Relaxed structures from a DFT study of randomly placed Ti atoms on Al sites in NiAl (Pm-3m); 2.8 per 100 lattice sites, or 6% of the Al sites

They can include metastable forms, forms that only their symmetry keeps from distorting, and reference structures, such as a clean host or a free molecule. Many lattices were held, and may come from another functional. Learned potentials proposed many of the starting structures, and made any amorphous part.

A periodic cell (100 Al, 106 Ni and 6 Ti atoms), relaxed in PBEsol with the lattice free:
212
Lattice="0.0027 -11.4881 5.7333 2.8673 -5.7348 -11.447 14.3521 2.8681 2.8654" pbc="T T T"
Al 4.291 -7.17 -10.031
Ni 2.861 -8.609 -8.587
Ni 5.725 -8.607 -8.603
Ni 2.868 -5.736 -8.593
Ni 5.724 -5.725 -8.598
Ni 8.619 -5.727 -8.595
Ni 11.496 -5.746 -8.581
Al 4.288 -12.918 -7.159
Al 4.296 -10.065 -7.162
Al 7.173 -10.048 -7.173
Ti 4.306 -7.173 -7.165
Al 7.186 -7.175 -7.165
Al 10.044 -7.188 -7.155
Al 12.917 -7.178 -7.155
Al 4.289 -4.277 -7.154
Al 7.162 -4.299 -7.153
Ti 10.062 -4.293 -7.161
Al 12.934 -4.303 -7.155
Al 15.78 -4.298 -7.148
Ni 5.719 -14.35 -5.72
Ni 2.86 -14.345 -5.716
Ni 2.846 -11.492 -5.725
Ni 5.733 -11.497 -5.726
Ni 8.618 -11.485 -5.728
Ni 11.498 -11.477 -5.725
Ni 2.857 -8.615 -5.74
Ni 5.749 -8.635 -5.71
Ni 8.594 -8.629 -5.694
Ni 11.502 -8.618 -5.728
Ni 14.348 -8.611 -5.725
Ni 14.352 -5.751 -5.722
Ni 2.861 -5.731 -5.72
Ni 5.727 -5.725 -5.724
Ni 8.623 -5.729 -5.722
Ni 11.491 -5.741 -5.728
Ni 2.85 -2.857 -5.705
Ni 8.621 -2.858 -5.724
Ni 11.493 -2.867 -5.714
Ni 14.348 -2.862 -5.726
Ni 5.735 -2.844 -5.717
Al 4.295 -15.779 -4.284
Al 7.183 -15.773 -4.292
Al 4.297 -12.908 -4.288
Al 7.169 -12.932 -4.29
Al 10.053 -12.917 -4.288
Al 12.93 -12.902 -4.287
Al 4.282 -10.052 -4.288
Ti 7.181 -10.096 -4.276
Al 10.067 -10.047 -4.287
Al 12.92 -10.045 -4.287
Al 15.778 -10.049 -4.291
Al 4.284 -7.179 -4.273
Al 10.058 -7.181 -4.289
Al 12.917 -7.185 -4.287
Al 15.782 -7.181 -4.289
Ti 7.156 -7.149 -4.281
Ti 1.421 -4.295 -4.273
Al 4.308 -4.302 -4.281
Al 7.179 -4.28 -4.281
Al 10.052 -4.31 -4.275
Al 12.918 -4.313 -4.292
Al 15.772 -4.302 -4.287
Al 10.06 -1.441 -4.29
Al 12.93 -1.43 -4.282
Al 15.785 -1.428 -4.298
Ni 2.86 -14.332 -2.864
Ni 5.729 -14.344 -2.857
Ni 11.5 -14.342 -2.851
Ni 14.36 -14.345 -2.853
Ni 17.21 -14.338 -2.853
Ni 14.351 -11.476 -2.85
Ni 5.75 -8.629 -2.856
Ni 8.597 -8.615 -2.868
Ni 14.354 -8.615 -2.857
Ni 14.341 -5.756 -2.857
Ni 11.487 -2.871 -2.854
Ni 14.346 -2.868 -2.85
Ni 8.617 -14.349 -2.84
Ni 2.857 -11.488 -2.846
Ni 5.732 -11.496 -2.842
Ni 8.621 -11.49 -2.845
Ni 11.497 -11.479 -2.85
Ni 2.851 -8.632 -2.832
Ni 11.501 -8.615 -2.843
Ni 11.498 -5.75 -2.845
Ni 2.848 -5.734 -2.833
Ni 5.737 -5.734 -2.831
Ni 8.613 -5.745 -2.846
Ni 2.861 -2.862 -2.841
Ni 5.734 -2.863 -2.839
Ni 8.626 -2.866 -2.846
Al 4.291 -12.922 -1.415
Al 7.177 -12.916 -1.417
Al 10.067 -12.91 -1.413
Al 12.924 -12.915 -1.418
Al 15.78 -12.91 -1.418
Al 1.426 -10.054 -1.417
Al 4.302 -10.059 -1.414
Al 7.18 -10.054 -1.397
Al 10.052 -10.053 -1.421
Al 12.92 -10.047 -1.422
Al 15.78 -10.043 -1.421
Al 1.429 -7.182 -1.422
Al 4.302 -7.184 -1.421
Al 7.176 -7.186 -1.406
Al 10.053 -7.178 -1.424
Al 12.925 -7.182 -1.421
Al 15.783 -7.18 -1.419
Al 1.424 -4.303 -1.404
Al 4.293 -4.303 -1.415
Al 7.182 -4.304 -1.423
Al 10.059 -4.307 -1.423
Al 12.924 -4.309 -1.423
Al 15.788 -4.324 -1.422
Al 1.424 -1.428 -1.423
Al 4.302 -1.423 -1.42
Al 7.184 -1.445 -1.423
Al 10.06 -1.436 -1.425
Al 12.906 -1.433 -1.419
Ni 2.863 -11.474 0.016
Ni 5.729 -11.499 0.019
Ni 8.627 -11.491 0.022
Ni 11.497 -11.475 0.02
Ni 14.349 -11.473 0.007
Ni 2.867 -8.62 0.011
Ni 5.727 -8.618 0.022
Ni 8.634 -8.613 0.018
Ni 11.488 -8.615 0.004
Ni 14.349 -8.615 0.012
Ni 2.866 -5.754 0.016
Ni 14.347 -5.753 0.016
Ni 5.735 -5.74 0.009
Ni 8.621 -5.744 0.01
Ni 11.494 -5.749 0.006
Ni 2.871 -2.864 0.004
Ni 5.738 -2.874 0.007
Ni 8.622 -2.882 0.008
Ni 11.484 -2.882 0.011
Ni 14.35 -2.878 0.014
Ni 2.859 0.011 0.001
Ni 5.739 -0.002 -0.007
Ni 8.628 -0.004 -0.006
Ni 11.484 0.002 0.016
Ni 14.341 0.005 0.015
Al 4.29 -12.924 1.45
Al 1.428 -10.051 1.443
Al 4.302 -10.053 1.449
Al 7.18 -10.053 1.429
Al 10.056 -10.048 1.445
Al 12.921 -10.041 1.443
Al 1.425 -7.186 1.434
Al 4.302 -7.18 1.433
Al 7.183 -7.186 1.432
Al 10.06 -7.176 1.435
Al 12.917 -7.18 1.44
Al 1.427 -4.311 1.431
Al 4.301 -4.314 1.431
Al 7.183 -4.315 1.427
Al 10.057 -4.314 1.432
Al 12.915 -4.319 1.443
Al 4.297 -1.437 1.438
Al 7.184 -1.432 1.428
Al 10.06 -1.448 1.431
Al 12.921 -1.445 1.435
Al 10.047 1.439 1.434
Al 12.912 1.443 1.441
Al 1.425 -12.902 1.452
Al 7.179 -12.919 1.456
Al 15.781 -10.048 1.452
Ni 2.865 -5.762 2.849
Ni 5.748 -5.745 2.845
Ni 5.756 -2.883 2.835
Ni 2.861 -11.476 2.878
Ni 5.741 -11.491 2.877
Ni 8.628 -11.491 2.873
Ni 11.495 -11.483 2.865
Ni 14.353 -11.482 2.88
Ni 2.857 -8.61 2.861
Ni 5.743 -8.617 2.864
Ni 8.624 -8.618 2.867
Ni 11.497 -8.611 2.867
Ni 14.344 -8.606 2.875
Ni 8.623 -5.74 2.853
Ni 11.484 -5.747 2.866
Ni 14.349 -5.748 2.872
Ni 8.621 -2.882 2.853
Ni 11.483 -2.878 2.863
Ni 14.343 -2.886 2.878
Ni 11.491 -0.009 2.86
Ni 14.334 -0.002 2.87
Ti 7.185 -10.058 4.294
Al 10.07 -10.051 4.302
Al 1.429 -10.045 4.299
Al 4.295 -10.045 4.3
Al 12.919 -10.049 4.309
Al 4.305 -7.182 4.29
Al 7.193 -7.17 4.283
Al 10.056 -7.182 4.294
Al 12.916 -7.179 4.304
Al 7.182 -4.312 4.291
Al 10.052 -4.315 4.292
Al 12.911 -4.318 4.297
Al 12.912 -1.447 4.293
Ni 5.751 -8.611 5.708
Ni 8.626 -8.607 5.721
Ni 11.492 -8.615 5.742
Ni 14.344 -8.603 5.746
Ni 11.485 -5.745 5.729
Ni 14.344 -5.747 5.734
Ni 14.335 -2.889 5.72
Al 7.189 -10.048 7.158
Al 12.915 -7.172 7.166

A periodic cell (100 Al, 106 Ni and 6 Ti atoms), relaxed in PBEsol with the lattice free:
212
Lattice="-2.871 5.7264 -11.4532 2.8745 -11.4484 -5.7252 -14.4071 -2.8745 0.0074" pbc="T T T"
Al -7.202 -7.159 -15.763
Al -4.325 -4.288 -15.754
Ti -1.43 -4.289 -15.75
Al -12.951 -7.162 -15.747
Al -10.083 -7.165 -15.743
Al -4.317 -7.162 -15.743
Al -7.2 -4.295 -15.745
Ni -11.532 -8.6 -14.32
Ni -8.638 -8.593 -14.325
Ni -14.399 -5.727 -14.317
Ni -11.517 -5.72 -14.321
Ni -8.643 -5.735 -14.319
Ni -5.769 -5.729 -14.324
Ni -2.872 -5.717 -14.334
Ni 0.013 -5.723 -14.327
Ni -14.393 -2.863 -14.309
Ni -11.515 -2.87 -14.321
Ni -8.648 -2.853 -14.326
Ni -2.872 -2.863 -14.314
Ni -5.758 -2.85 -14.32
Al -12.958 -10.035 -12.874
Al -10.084 -10.017 -12.88
Al -12.954 -7.157 -12.893
Al -10.089 -7.164 -12.886
Ti -7.206 -7.163 -12.885
Al -4.318 -7.169 -12.886
Al -1.439 -7.158 -12.899
Al -12.954 -4.294 -12.884
Al -10.077 -4.301 -12.892
Al -7.209 -4.276 -12.899
Al -4.318 -4.295 -12.894
Al -1.428 -4.293 -12.876
Al -15.835 -1.448 -12.884
Al -12.957 -1.441 -12.882
Al -10.079 -1.435 -12.89
Al -7.203 -1.432 -12.889
Al -4.322 -1.424 -12.889
Al -1.43 -1.429 -12.893
Al -7.194 1.417 -12.883
Al -4.312 1.427 -12.884
Ni 0.01 -8.592 -11.452
Ni -14.385 -5.723 -11.45
Ni -8.649 -5.718 -11.458
Ni -5.774 -5.702 -11.458
Ni 0.025 -5.72 -11.455
Ni -14.404 -2.879 -11.459
Ni -11.513 -2.877 -11.463
Ni -8.656 -2.864 -11.462
Ni -5.753 -2.856 -11.47
Ni -2.876 -2.84 -11.463
Ni -14.403 -0.015 -11.457
Ni -11.515 -0.011 -11.46
Ni -8.648 -0.005 -11.464
Ni -5.751 -0.006 -11.468
Ni -2.87 -0.004 -11.459
Ni -14.39 2.847 -11.451
Ni -11.528 2.85 -11.457
Ni -8.632 2.848 -11.456
Ni -5.758 2.846 -11.459
Ni -2.864 2.84 -11.458
Ni -11.53 -8.579 -11.447
Ni -8.651 -8.598 -11.445
Ni -5.788 -8.616 -11.446
Ni -2.868 -8.581 -11.426
Ni -11.529 -5.724 -11.448
Ni -2.879 -5.738 -11.429
Ni -17.273 2.843 -11.448
Al -12.949 -10.023 -10.003
Al -10.099 -10.024 -10.004
Al -7.219 -10.019 -9.999
Al -4.32 -10.039 -10.005
Al -12.963 -7.16 -10.011
Al -10.077 -7.159 -10.019
Al -7.226 -7.154 -10.005
Ti -4.367 -7.161 -10.017
Ti -1.404 -7.153 -10.019
Al -12.963 -4.299 -10.017
Al -10.085 -4.301 -10.024
Al -7.206 -4.291 -10.022
Al -4.312 -4.279 -10.023
Al -1.435 -4.28 -10.026
Al -15.833 -1.453 -10.019
Al -12.964 -1.448 -10.035
Al -10.083 -1.438 -10.018
Al -7.198 -1.436 -10.038
Al -4.319 -1.433 -10.023
Al -1.435 -1.439 -10.029
Al -15.845 1.417 -10.025
Al -12.965 1.415 -10.026
Al -10.082 1.425 -10.033
Al -7.192 1.414 -10.032
Al -4.308 1.423 -10.032
Al -4.309 4.275 -10.023
Ni -11.524 -11.456 -8.565
Ni -8.652 -11.455 -8.562
Ni -5.787 -11.453 -8.564
Ni -11.518 -8.579 -8.572
Ni -8.663 -8.594 -8.562
Ni -5.782 -8.6 -8.569
Ni -2.888 -8.57 -8.597
Ni 0.008 -8.585 -8.579
Ni -14.401 -5.735 -8.58
Ni -11.519 -5.73 -8.585
Ni -8.664 -5.714 -8.572
Ni -5.77 -5.717 -8.577
Ni -2.89 -5.736 -8.602
Ni 0.019 -5.711 -8.578
Ni -14.398 -2.88 -8.588
Ni -11.529 -2.878 -8.594
Ni -8.641 -2.869 -8.591
Ni -5.763 -2.855 -8.584
Ni -2.873 -2.848 -8.585
Ni -14.404 -0.012 -8.588
Ni -11.535 -0.015 -8.604
Ni -8.629 -0.009 -8.599
Ni -5.755 -0.005 -8.591
Ni -2.872 -0.005 -8.598
Ni -5.748 2.839 -8.611
Ni -2.863 2.839 -8.595
Ni -8.646 2.85 -8.607
Al 1.446 -10.026 -7.157
Al -7.209 -7.149 -7.151
Al -4.325 -4.287 -7.151
Al -1.438 -4.288 -7.16
Ti -12.963 -1.444 -7.154
Al -10.087 -1.437 -7.151
Al -4.307 -1.433 -7.153
Al -1.433 -1.431 -7.157
Al -10.093 1.395 -7.163
Al -7.201 1.43 -7.156
Al -4.31 1.42 -7.156
Al -1.434 1.414 -7.16
Al -10.092 -12.895 -7.143
Al -12.966 -10.018 -7.145
Al -10.088 -10.02 -7.146
Al -7.218 -10.018 -7.138
Al -4.329 -10.023 -7.147
Al -1.44 -10.015 -7.148
Al -12.959 -7.151 -7.138
Al -10.083 -7.152 -7.144
Al -4.33 -7.152 -7.144
Al -1.45 -7.144 -7.148
Al -12.966 -4.314 -7.145
Al -10.088 -4.285 -7.144
Al -7.212 -4.296 -7.141
Ti -7.198 -1.435 -7.149
Ni -8.643 -11.453 -5.72
Ni -2.891 -11.454 -5.738
Ni -0.006 -11.458 -5.729
Ni -11.526 -11.449 -5.721
Ni -5.775 -11.449 -5.727
Ni -11.521 -8.583 -5.716
Ni -8.646 -8.588 -5.714
Ni -5.77 -8.589 -5.713
Ni -2.893 -8.586 -5.713
Ni 0.002 -8.581 -5.723
Ni -11.521 -5.732 -5.706
Ni -8.654 -5.727 -5.71
Ni -5.764 -5.718 -5.708
Ni -2.883 -5.709 -5.707
Ni -0.003 -5.708 -5.726
Ni -14.404 -2.884 -5.71
Ni -11.534 -2.88 -5.71
Ni -8.642 -2.867 -5.701
Ni -5.76 -2.868 -5.711
Ni -2.874 -2.871 -5.72
Ni -0.008 -2.868 -5.718
Ni -14.397 -0.018 -5.719
Ni -11.544 -0.01 -5.701
Ni -8.642 -0.012 -5.705
Ni -5.752 -0.018 -5.719
Ni -2.867 -0.012 -5.713
Al -10.09 -10.022 -4.291
Al -7.21 -10.021 -4.295
Al -12.967 -7.165 -4.285
Al -10.088 -7.162 -4.282
Al -7.208 -7.152 -4.293
Al -4.325 -7.154 -4.29
Al -1.441 -7.153 -4.297
Al 1.438 -7.138 -4.294
Al -12.966 -4.31 -4.281
Al -10.088 -4.307 -4.274
Al -7.208 -4.292 -4.282
Al -4.32 -4.296 -4.282
Al -1.439 -4.295 -4.286
Al -12.97 -1.448 -4.267
Al -10.09 -1.44 -4.285
Al -7.2 -1.434 -4.266
Al -4.321 -1.438 -4.286
Al -1.442 -1.44 -4.283
Al -4.309 1.418 -4.28
Al -1.432 1.429 -4.284
Ni -11.528 -5.736 -2.857
Ni -8.647 -5.732 -2.86
Ni -5.77 -5.719 -2.863
Ni -2.883 -5.721 -2.864
Ni -0.006 -5.718 -2.861
Ni -2.877 -2.868 -2.852
Ni 0.001 -2.862 -2.856
Ni -14.406 -2.891 -2.843
Ni -11.523 -2.877 -2.842
Ni -8.652 -2.869 -2.845
Ni -5.755 -2.876 -2.847
Ni -5.75 -0.016 -2.835
Ni -2.877 -0.018 -2.85
Al -12.964 -4.315 -1.426
Al -10.088 -4.314 -1.427
Al -7.209 -4.297 -1.431
Al -10.088 -1.443 -1.42
Al -7.207 -1.442 -1.425
Al -4.326 -1.446 -1.426
Al -1.437 -1.444 -1.42

A periodic cell (100 Al, 106 Ni and 6 Ti atoms), relaxed in PBEsol with the lattice free:
212
Lattice="0.0009 -5.7265 11.4811 -8.603 8.6034 5.7466 -11.4629 -8.5952 -2.874" pbc="T T T"
Al -12.903 -7.161 -1.429
Al -10.033 -7.164 -1.43
Ni -11.463 -8.592 -0.004
Ni -14.338 -5.722 0.004
Ni -11.481 -5.733 0.012
Ni -8.597 -5.724 0.006
Ni -8.597 -2.867 0.008
Ni -5.721 -2.867 0.008
Ni -0.014 -0.007 0.013
Al -12.909 -7.16 1.44
Al -10.033 -7.161 1.429
Al -15.779 -4.283 1.435
Al -12.91 -4.291 1.433
Al -10.029 -4.289 1.43
Al -7.157 -4.299 1.44
Al -4.288 -4.299 1.429
Al -12.905 -1.422 1.436
Al -10.03 -1.424 1.443
Al -7.161 -1.43 1.43
Al -4.292 -1.428 1.443
Al -1.434 -1.435 1.447
Al -4.304 1.441 1.449
Ni -8.597 -8.596 2.849
Ni -11.456 -5.714 2.849
Ni -11.467 -8.593 2.854
Ni -14.351 -5.71 2.854
Ni -8.604 -5.729 2.861
Ni -5.716 -5.736 2.86
Ni -17.213 -2.863 2.879
Ni -14.336 -2.861 2.878
Ni -11.472 -2.865 2.858
Ni -8.59 -2.863 2.863
Ni -5.724 -2.859 2.872
Ni -2.868 -2.872 2.861
Ni -17.21 0.002 2.879
Ni -14.328 -0.004 2.878
Ni -11.46 0 2.871
Ni -8.59 0.007 2.865
Ni -5.735 0.004 2.87
Ni -2.873 0.006 2.867
Ni -8.598 2.875 2.874
Ni -5.741 2.879 2.874
Ti -12.909 -10.022 4.296
Al -10.027 -10.03 4.286
Al -10.037 -7.158 4.299
Al -7.16 -7.165 4.284
Al -12.909 -7.147 4.286
Al -15.778 -4.285 4.296
Al -12.906 -4.298 4.296
Al -10.027 -4.285 4.292
Al -7.156 -4.302 4.287
Al -4.295 -4.3 4.29
Al -18.644 -1.43 4.314
Al -15.774 -1.421 4.305
Al -12.892 -1.434 4.311
Al -10.024 -1.428 4.29
Al -7.164 -1.431 4.304
Al -4.297 -1.43 4.304
Al -1.44 -1.432 4.292
Al -15.768 1.433 4.32
Al -12.895 1.441 4.307
Al -10.025 1.435 4.307
Al -7.164 1.446 4.3
Al -4.31 1.447 4.298
Al -12.875 4.307 4.322
Al -10.031 4.306 4.314
Al -7.172 4.309 4.309
Ni -11.475 -11.459 5.725
Ni -14.348 -8.591 5.736
Ni -11.468 -8.592 5.726
Ni -8.597 -8.58 5.723
Ni -14.343 -5.706 5.737
Ni -11.478 -5.717 5.723
Ni -8.579 -5.73 5.72
Ni -5.729 -5.729 5.731
Ni -17.204 -2.859 5.746
Ni -14.347 -2.858 5.727
Ni -11.454 -2.857 5.726
Ni -8.596 -2.863 5.728
Ni -5.728 -2.873 5.718
Ni -2.866 -2.868 5.736
Ni -0.007 -2.865 5.737
Ni -14.331 -0.005 5.746
Ni -11.459 0.001 5.736
Ni -8.592 0.004 5.736
Ni -5.734 0.017 5.721
Ni -2.879 0.007 5.728
Ni -11.453 2.866 5.747
Ni -8.595 2.876 5.738
Ni -5.745 2.873 5.745
Ni -8.602 5.742 5.745
Ni -17.214 -0.006 5.756
Ni -14.325 2.871 5.753
Ni -11.453 5.748 5.754
Al -12.903 -10.03 7.186
Al -10.039 -10.019 7.173
Ti -12.905 -7.153 7.167
Ti -7.158 -7.16 7.175
Al -4.28 -7.154 7.17
Al -15.78 -7.15 7.179
Al -10.032 -7.144 7.173
Al -15.768 -4.293 7.177
Al -12.897 -4.276 7.172
Al -10.028 -4.309 7.173
Al -7.162 -4.283 7.174
Al -4.295 -4.297 7.169
Al -1.436 -4.311 7.173
Al -18.643 -1.431 7.178
Al -15.762 -1.428 7.176
Al -12.9 -1.436 7.173
Ti -10.026 -1.43 7.175
Al -7.146 -1.436 7.172
Al -4.322 -1.434 7.167
Al -15.762 1.439 7.171
Al -12.888 1.427 7.179
Al -10.022 1.443 7.177
Al -7.169 1.432 7.177
Al -4.306 1.438 7.174
Al -10.028 4.303 7.179
Al -7.175 4.304 7.178
Ni -11.474 -11.466 8.628
Ni -8.622 -11.46 8.619
Ni -14.341 -8.583 8.621
Ni -11.477 -8.58 8.622
Ni -8.607 -8.588 8.628
Ni -5.709 -8.586 8.617
Ni -17.214 -5.721 8.609
Ni -14.332 -5.722 8.603
Ni -11.481 -5.721 8.626
Ni -8.584 -5.719 8.623
Ni -5.717 -5.716 8.61
Ni -2.862 -5.729 8.625
Ni -17.199 -2.86 8.599
Ni -14.339 -2.852 8.615
Ni -11.458 -2.859 8.62
Ni -8.598 -2.859 8.618
Ni -5.722 -2.868 8.631
Ni -2.871 -2.872 8.609
Ni -14.332 0.005 8.605
Ni -11.458 0.006 8.61
Ni -8.591 0.002 8.611
Ni -5.737 0.007 8.618
Ni -11.462 2.873 8.615
Ni -8.595 2.876 8.617
Ni -5.743 2.879 8.607
Ni -8.599 5.732 8.613
Al -12.901 -10.017 10.05
Ti -7.157 -10.026 10.046
Al -18.641 -4.291 10.046
Al -15.775 -4.286 10.044
Al -12.887 -1.424 10.034
Al -7.166 -1.426 10.047
Al -12.897 1.441 10.047
Al -10.025 1.432 10.045
Al -10.033 4.307 10.046
Al -7.169 4.301 10.047
Al -10.053 -10.025 10.065
Al -12.901 -7.157 10.06
Al -10.031 -7.152 10.052
Al -4.295 -7.159 10.054
Al -15.77 -7.149 10.05
Al -7.156 -7.149 10.061
Al -12.903 -4.296 10.054
Al -10.026 -4.282 10.058
Al -7.156 -4.299 10.058
Al -4.293 -4.294 10.064
Al -1.435 -4.289 10.051
Al -15.772 -1.424 10.052
Al -10.022 -1.423 10.061
Al -4.298 -1.425 10.051
Al -7.161 1.438 10.05
Ni -14.339 -8.59 11.487
Ni -11.473 -8.581 11.502
Ni -17.205 -5.721 11.485
Ni -14.344 -5.715 11.495
Ni -11.451 -5.72 11.489
Ni -8.601 -5.709 11.5
Ni -5.718 -5.713 11.504
Ni -2.865 -5.726 11.493
Ni -17.208 -2.868 11.48
Ni -14.323 -2.862 11.476
Ni -11.464 -2.853 11.486
Ni -8.588 -2.858 11.494
Ni -5.731 -2.853 11.489
Ni -2.877 -2.868 11.504
Ni -14.32 0.016 11.469
Ni -11.461 0.008 11.484
Ni -8.593 0.011 11.495
Ni -5.739 0.001 11.496
Ni -11.458 2.869 11.467
Ni -8.6 2.863 11.477
Al -15.772 -7.162 12.922
Al -18.653 -4.296 12.923
Ti -15.767 -4.286 12.93
Al -12.884 -4.292 12.92
Al -10.032 -4.284 12.924
Al -7.162 -4.286 12.923
Al -15.767 -1.42 12.916
Al -12.894 -1.42 12.923
Al -10.028 -1.42 12.92
Al -7.171 -1.423 12.925
Al -4.304 -1.427 12.93
Al -10.037 1.443 12.918
Al -7.176 1.442 12.92
Ni -14.308 -2.859 14.364
Ni -11.444 -2.851 14.355
Ni -11.452 0.017 14.359
Ni -8.601 0.014 14.359
Ni -5.744 0.009 14.35
Ni -8.613 2.864 14.36
Al -10.035 1.446 15.797
Al -7.172 1.444 15.795
